Simulation summary

compound, symmetry, method, remark, e-ph coupling constant, average distance an electron travels between collisions at 300 K [nm]
HfW2ZrSi4, Pm, DFT-PBEsol, doubtful, 0.167, 10.83
orthorhombic Mo3V2Zr, #65, DFT-r2SCAN, -, 0.653, 4.757